Simulation summary

## V5Sn (Cmmm), (100) surface plane, 6.5 Å film
HSE06 results
density of states within about 0.2 eV of the Fermi level: 0.795 states/eV per atom

## TiMoAl2 (Imm2), (010) surface plane, 8.4 Å film
r2SCAN results
density of states within about 0.2 eV of the Fermi level: 0.672 states/eV per atom

## TaCo4Al3 (I4/mmm), (100) surface, 8.2 Å film
PBEsol results
density of states within about 0.2 eV of the Fermi level: 0.604 states/eV per atom
largest spin moment on one atom: 0.000 μB

## Fe2NiAs (I-4), (100) surface plane, 9.1 Å film
PBEsol results
density of states within about 0.2 eV of the Fermi level: 0.919 states/eV per atom
spin polarisation near the Fermi level: -42.90 %
largest spin moment on one atom: 2.683 μB